Simulation summary

Calculations on ZrBa2ON2 (P4/nmm) (gap: HSE06, wavelength: 193, period: 100, width: 30, height: 150) with Meep, on r2SCAN with the gap of HSE06 yield a wire-grid extinction ratio at 193 nm of 36.6 dB and a wire-grid transmittance at 193 nm of 26 %.